Computed values

| formula | space group | functional | E_f [eV/atom] |
|---|---|---|---|
| orthorhombic LaCoC2 (lanthanum cobalt carbide) | Amm2, #38 | PBE | -0.26 |